First-principles data

We ran r2SCAN+rVV10 on V_Se with an added Cl in the near-interface region of amorphous HfO₂ on a WSe₂ monolayer (1.6 Å from interface 1 in monolayer WSe₂) (remark: one site in one model; shallow levels aren't counted; its depth differs with its charge) and found that its q_stable at E_F = E_V(monolayer WSe₂) is 1 e and its lowest-energy charge state when the Fermi level is at the conduction band edge of the WSe₂ monolayer is -2 e.